Task: estimate the r2SCAN, against HSE06's band edges result for a W dopant on a Zr site in baddeleyite (ZrO2).
Answer: donor level below the CBM 1.74 eV, energy of the defect's acceptor level (E_VBM = 0) 4.91 eV and distance of the deepest charge transition level from the closer band edge 2.26 eV

Task: estimate the HSE06 result for MgGa2SnN4 (Pmn2_1, no. 31).
Answer: computed minimum direct band gap 2.61 eV and bandgap calculated with spin–orbit coupling (SOC) 2.61 eV

Task: estimate the r2SCAN+D4 result for the (10-17) surface of YInSe3 (R3m).
Answer: surface energy 0.57 J/m²

Q: What does r²SCAN give for the B2 ScRu (1 1 0) surface?
A: The vacuum work function is 4.14 eV.

Q: What does r²SCAN give for Sr2Cu(PO4)2 (C2/m, no. 12)?
A: The max. atomic moment is 0.68 μ_B, the saturation magnetisation μ_0M_s is 0.00 T and the ferromagnetic stabilization energy relative to the lowest competing magnetic order is -16 meV per magnetic atom.

Q: What does r2SCAN+rVV10 give for RhTe2 (Pa-3, no. 205)?
A: The ρ is 8.78 g/cm3, the energy above the lowest-energy combination of other phases is 25 meV per atom, the E_coh per atom is 4.06 eV per atom and the density of states at the Fermi level is 0.65 per eV per atom.
When RhTe2 (Pa-3) is measured, the density is 8.84 g/cm³ (pyrite, polycrystal).

Task: estimate the r2SCAN+rVV10 result for Cd2In2S5 (R3m, no. 160).
Answer: atomic volume 24.2 Å³ per atom

Q: What does G₀W₀@r2SCAN give for m-LiMnO2 (start: r²SCAN)?
A: The G₀W₀(r²SCAN) bandgap is 3.32 eV, the G0W0/r2SCAN lowest spin-allowed direct bandgap is 3.34 eV, the CBM spin splitting (G0W0, r²SCAN starting point) is 0.00 eV and the spin splitting ΔE_VBM (G₀W₀/r²SCAN) is 0.00 eV.

Q: What does G₀W₀@r2SCAN give for Ga2GeTe (I-42d, no. 122) (start: r²SCAN)?
A: The minimum direct band gap E_g (G0W0 on r2SCAN) is 0.98 eV and the r2SCAN-based G0W0 direct–fundamental gap difference is 0.00 eV.

Task: estimate the r2SCAN+D4 result for příbramite (CuSbSe2).
Answer: interlayer slip barrier per unit area 24.56 meV/Å² and sliding barrier ΔE_slide (larger value if there are two inequivalent gaps) 24.56 meV/Å²

Task: estimate the r²SCAN result for MgP2 (P21/c).
Answer: atomic volume 23.1 Å³ per atom

Q: What does r2SCAN+rVV10 give for AlSn16(BF4)7F28 (Cm, no. 8)?
A: The ρ is 4.17 g/cm3, the energy above the lowest-energy combination of other phases is 14 meV per atom and the E_coh per atom is 4.67 eV per atom.